CaCo2As2 (I4/mmm), (101) surface, 7.4 Å film; PET-OMat-S (machine-learned potential); surface formation energy 0.9 J m⁻²
orthorhombic HfPtSi (010) surface (Pnma, #62), 7.7 Å film; SevenNet-l3i5 (machine-learned potential); surface formation energy 1.7 J m⁻²